DFT results

| Formula | Space group | Case | Method | Remark | Result | experiment |
|---|---|---|---|---|---|---|
| stibnite-type BiSbSe3 | - | - | r2SCAN+rVV10 | - | K0 28 GPa | - |
| Mg7Pt2Au2 | I4/mmm | - | r2SCAN | - | theoretical energy band gap 0.00 eV | - |
| LuSF | R-3m | - | r2SCAN | - | E_form -3.23 eV atom⁻¹ | - |
| TaV | Cmmm | - | r2SCAN | - | elongation of the Wulff shape 1.03; degree of flatness of the equilibrium particle shape 1.004; mean surface energy of the equilibrium morphology 2.49 J m⁻²; formation energy of a 5-nanometer particle 0.365 eV atom⁻¹; sphericity of the Wulff shape 0.96 | - |
| WZnAl2 | P4/nmm | - | PBEsol | - | K0 157 GPa | - |
| (11-23)-oriented Y2Al3Si surface | R-3m | - | r2SCAN | - | surface energy γ 1.34 J m⁻² | - |
| Li2BaZn | R3m | - | rev-vdW-DF2 | - | average volume per atom 28.2 Å^3/atom | - |
| (100)-oriented SrCaAl4O8 surface | Imm2 | - | r2SCAN | - | surface energy γ 1.45 J m⁻² | - |
| InGaO3 II | - | - | HSE06 | - | theoretical energy band gap 3.31 eV | InGaO3 (β-Ga2O3 type, C2/m): band gap = 3.3 eV (approximate) |
| MnMo2Se4 | C2/m | - | r2SCAN+rVV10 | - | E_form -0.67 eV atom⁻¹ | - |
| (110)-oriented L12 scandium trialuminide surface | - | - | r2SCAN+rVV10 | - | work function 4.05 eV | - |
| BiSc3S6 | P2_1/m | - | r2SCAN+rVV10 | - | shear modulus μ 38 GPa; tensile modulus 99 GPa | - |
| RbAgCO3 | Ibca | - | r2SCAN | - | average volume per atom 15.7 Å^3/atom | - |
| (211)-oriented NbVCo surface | Amm2 | - | r2SCAN | - | surface energy γ 2.85 J m⁻² | - |
| Ca2AlGe2 | Ibam | - | r2SCAN | - | shear modulus μ 20 GPa; tensile modulus 53 GPa | - |
| zinc blende indium phosphide | F-43m | - | HSE06 | - | theoretical lowest direct bandgap 1.36 eV; theoretical Eg (with SOC) 1.32 eV | band gap = 1.35 eV (300 K), band gap = 1.3 eV (p-type) |
| hcp iron | - | O_{i} defect | r2SCAN | - | binding energy of a single interstitial O atom 2.71 eV; effective volume of one added oxygen atom 10.9 Å^3; difference in total cell magnetic moment (with minus without one interstitial O atom) 0.46 Bohr magnetons | - |
| Ruddlesden-Popper barium orthoplumbate | - | - | r2SCAN+rVV10 | - | E_form -2.29 eV atom⁻¹ | - |
| ScHf5N6 | C2/m | interstitial Cl | r2SCAN | with one N atom pushed out of its site | effective volume of one added chlorine atom 23.6 Å^3 | - |
| Sc2NbN | Immm | - | r2SCAN | - | theoretical energy band gap 0.00 eV | - |
| Na4OBr2 | I4/mmm | - | r2SCAN+rVV10 | - | K0 30 GPa | - |
| Pb8Ti7SnO24 | Pm-3m | - | HSE06 | - | E_form -2.21 eV atom⁻¹ | - |
| HfVW | Imma | (211) surface | r2SCAN | - | work function 3.90 eV | - |
| Ca6VO8 | Fm-3m | - | r2SCAN | - | K0 116 GPa | - |
| CsAsSe3 | P2_1/c | - | r2SCAN+rVV10 | - | E_form -0.58 eV atom⁻¹ | - |
| Pb3(PO4)2 (lead phosphate) | C2/c | - | HSE06 | - | theoretical energy band gap 4.64 eV | - |
| CaLaAuSi3 | Fmmm | (111) surface | r2SCAN | - | surface energy γ 0.95 J m⁻² | - |
| (21-30)-oriented BaPd3Cu2 surface | P6/mmm | - | r2SCAN+rVV10 | perhaps lowered by a distortion | surface energy γ 1.48 J m⁻² | - |
| double perovskite NaLa2TaO6 | - | - | r2SCAN+rVV10 | - | average volume per atom 13.7 Å^3/atom | - |
| CdUO4 | Cmmm | - | HSE06 | - | theoretical lowest direct bandgap 3.90 eV | - |
| (100)-oriented MgZn2O3 surface | Imm2 | - | r2SCAN | - | surface energy γ 1.28 J m⁻² | - |
| Cs3GaO3 | C2/m | - | PBEsol | - | net magnetization 0.00 μ_B/atom | - |